Simulation summary

1. In<sub>2</sub>MnSc<sub>3</sub> (P4/mmm): HISS (remark: doubtful; without LO-TO splitting) highest phonon wavenumber at q = 0 (without LO–TO splitting) 219 cm⁻¹
2. AlInSrGe<sub>2</sub> (P3m1): r2SCAN (remark: without LO-TO splitting) highest phonon wavenumber at q = 0 (without LO–TO splitting) 263 cm⁻¹